Calculated properties

| Crystal | System | Method | Remark | Result |
|---|---|---|---|---|
| otherwise hydrogen-terminated Si(110) surface | reaction SiH3CH3(g) → SiH2CH3* + H* (dissociative adsorption) at two bonded surface atoms (bare Si and bare Si), A = 1.25 nm² per surface cell | transition-state theory on r2SCAN+rVV10 | this method missed its lab check on barriers | decadic logarithm of the rate per available site in 1/s, from the gas phase over the barrier, at 1 Torr and 400 °C 2.0; decadic logarithm of the rate per available site in 1/s, from the gas phase over the barrier, at 1 Torr and 600 °C 1.9; decadic logarithm of the rate per available site in 1/s, from the gas phase over the barrier, at 1 Torr and 800 °C 1.9; decadic logarithm of the rate per available site in 1/s, from the gas phase over the barrier, at 1 Torr and 1000 °C 1.9; log k (base 10, s⁻¹) referenced to the adsorbed state, T = 400 °C 9.6; log k (base 10, s⁻¹) referenced to the adsorbed state, T = 600 °C 10.2 |
| hydroxylated α-cristobalite SiO₂(101) (4.9 OH/nm², single silanols) | etch step (*O)3Si(NH2) + HF(g) → (*O)2SiF(NH2) + *OH (HF breaking the Si-O back bond), simulation cell of 1.63 nm² | transition-state theory on HSE06-D3(BJ)//r2SCAN+rVV10 | r2SCAN+rVV10 missed its lab check on barriers; a higher saddle may lie on the way | log base 10 of the number of barrier crossings per second per open site from the gas at 250 °C and 1 Torr -5.2; log base 10 of the number of barrier crossings per second per open site from the gas at 600 °C and 1 Torr -2.2; decadic logarithm of the barrier-crossing rate constant in s⁻¹ from the adsorbed state at 25 °C -13.3; decadic logarithm of the barrier-crossing rate constant in s⁻¹ from the adsorbed state at 250 °C -2.2; decadic logarithm of the barrier-crossing rate constant in s⁻¹ from the adsorbed state at 600 °C 3.8 |
| (2×1)-reconstructed Si₀.₅Ge₀.₅(100) surface with each dimer atom terminated by one fluorine atom | etch step (*Ge)(*Si)SiF2 + HF(g) → (*Ge)SiF3 + *SiH (HF breaking the Si-Si back bond; once the site has reacted with 1 F2), at the Si that starts bonded to F at 1.59, F at 1.59, Si at 2.34 and Ge at 2.38 Å, whose 2.34 Å bond breaks, 1.22 nm² cell | transition-state theory on RPBE//r2SCAN+rVV10 | r2SCAN+rVV10 missed its lab check on barriers; one random arrangement of the alloy | log base 10 of the number of barrier crossings per second per open site from the gas at 25 °C and 1 Torr -20.3; log base 10 of the number of barrier crossings per second per open site from the gas at 250 °C and 1 Torr -10.6; log base 10 of the number of barrier crossings per second per open site from the gas at 600 °C and 1 Torr -5.4 |
| Ge(100)-(2×1):H with one H per dimer atom | etch step (*Ge)2GeF2 + HCl(g) → (*Ge)GeClF2 + *GeH (HCl breaking the Ge-Ge back bond; once the site has reacted with 1 HF), simulation cell of 1.28 nm² | transition-state theory on RPBE//r2SCAN+rVV10 | r2SCAN+rVV10 missed its lab check on barriers | log base 10 of the number of barrier crossings per second per open site from the gas at 25 °C and 1 Torr -27.9; log base 10 of the number of barrier crossings per second per open site from the gas at 250 °C and 1 Torr -14.6; log base 10 of the number of barrier crossings per second per open site from the gas at 600 °C and 1 Torr -7.4 |
| 4H-SiC(0001), with one H on each top Si atom | etch step (*C)3SiH + HCl(g) → (*C)3SiCl + H2(g) (HCl replacing H), 0.98 nm² cell | transition-state theory on HSE06-D3(BJ)//r2SCAN+rVV10 with a CCSD(T) cluster correction | r2SCAN+rVV10 missed its lab check on barriers; on the hexagonally stacked one of this polytype's two terraces | log base 10 of the number of barrier crossings per second per open site from the gas at 25 °C and 1 Torr -28.2; log base 10 of the number of barrier crossings per second per open site from the gas at 250 °C and 1 Torr -14.8; log base 10 of the number of barrier crossings per second per open site from the gas at 600 °C and 1 Torr -7.6; decadic logarithm of the barrier-crossing rate constant in s⁻¹ from the adsorbed state at 25 °C -21.4 |
| (0001)-oriented β-Si₃N₄ covered by NH₂ and NH species at respective areal densities of 6.0 and 6.0 per nm² | etch step (*N)2(*NH)Si(OH) + HF(g) → (*N)2SiF(OH)···*NH2 (HF adding across the Si-N back bond (to *NH)), simulation cell of 1.50 nm² | transition-state theory on RPBE//r2SCAN+rVV10 | r2SCAN+rVV10 missed its lab check on barriers; a higher saddle may lie on the way | log base 10 of the number of barrier crossings per second per open site from the gas at 25 °C and 1 Torr -19.2; log base 10 of the number of barrier crossings per second per open site from the gas at 250 °C and 1 Torr -9.9; log base 10 of the number of barrier crossings per second per open site from the gas at 600 °C and 1 Torr -5.0; decadic logarithm of the barrier-crossing rate constant in s⁻¹ from the adsorbed state at 25 °C -16.3; decadic logarithm of the barrier-crossing rate constant in s⁻¹ from the adsorbed state at 250 °C -4.1; decadic logarithm of the barrier-crossing rate constant in s⁻¹ from the adsorbed state at 600 °C 2.4 |
| amorphous Si₂N₂O with 1.7 × 10¹⁴ NH₂/cm², 3.4 × 10¹⁴ OH/cm² and 3.4 × 10¹⁴ NH/cm² | etch step (*NH)(*O)SiF2 + HF(g) → (*O)SiF3···*NH2 (HF adding across the Si-N back bond; once the site has reacted with 1 HF), 1.18 nm² cell, at the silicon atom that initially has bonds of 1.58 and 1.60 Å to fluorine, 1.62 Å to oxygen and 1.68 Å to nitrogen | transition-state theory on rev-vdW-DF2//r2SCAN+rVV10 | r2SCAN+rVV10 missed its lab check on barriers; a higher saddle may lie on the way; its edge-sharing tetrahedra may be unusually reactive; one patch of a glass that a learned potential made; one site of one small amorphous model; the surface is metastable, as it has a lower form | log base 10 of the number of barrier crossings per second per open site from the gas at 250 °C and 1 Torr -1.5; log base 10 of the number of barrier crossings per second per open site from the gas at 600 °C and 1 Torr -0.1; decadic logarithm of the barrier-crossing rate constant in s⁻¹ from the adsorbed state at 25 °C -6.7; decadic logarithm of the barrier-crossing rate constant in s⁻¹ from the adsorbed state at 250 °C 1.2; decadic logarithm of the barrier-crossing rate constant in s⁻¹ from the adsorbed state at 600 °C 5.4 |
| β-Ga₂O₃ (010), clean surface | ligand transfer O* + SO2Cl2 → O-SO2Cl* + Cl*, which hands Cl to a top Ga atom (originally bonded to 3 O), surface area of 1.37 nm² per cell | transition-state theory on RPBE//r2SCAN+rVV10 | not checked against measurements; the surface is metastable, as it has a lower form | log10 of the rate in s⁻¹ at which a free site reacts over the barrier with the gas at 1 Torr, 150 °C -8.3; log10 of the rate in s⁻¹ at which a free site reacts over the barrier with the gas at 1 Torr, 250 °C -6.7; log10 of the rate in s⁻¹ at which a free site reacts over the barrier with the gas at 1 Torr, 350 °C -5.6 |
| AlN(0001), with OH on three in four of the top Al atoms and H2O on the rest | etch step *Al + *OH + HF(g) → *Al-F + H2O(g) (HF turning OH into H2O), 1.00 nm² cell | transition-state theory on r2SCAN+rVV10 | not checked against measurements; the polar slab has an unscreened field; the surface is metastable, as it has a lower form | log10 of the rate in s⁻¹ at which a free site reacts over the barrier with the gas at 1 Torr, 250 °C 4.1; log10 of the rate in s⁻¹ at which a free site reacts over the barrier with the gas at 1 Torr, 600 °C 3.0 |
| adsorbate-free Si(001)-(2×1) | reaction Si2H6(g) → Si2H5* + H* (dissociative adsorption; Si2H5 goes to the P atom and H to the Si atom) at the two atoms of one dimer (bare Si and bare P), A = 2.36 nm² per surface cell | transition-state theory on HSE06-D3(BJ)//r2SCAN+rVV10 | r2SCAN+rVV10 missed its lab check on barriers; its electronic state is in doubt | decadic logarithm of the rate per available site in 1/s, from the gas phase over the barrier, at 1 Torr and 400 °C 2.2; decadic logarithm of the rate per available site in 1/s, from the gas phase over the barrier, at 1 Torr and 600 °C 2.1; decadic logarithm of the rate per available site in 1/s, from the gas phase over the barrier, at 1 Torr and 800 °C 2.1; decadic logarithm of the rate per available site in 1/s, from the gas phase over the barrier, at 1 Torr and 1000 °C 2.2; log k (base 10, s⁻¹) referenced to the adsorbed state, T = 400 °C 7.5; log k (base 10, s⁻¹) referenced to the adsorbed state, T = 600 °C 8.5 |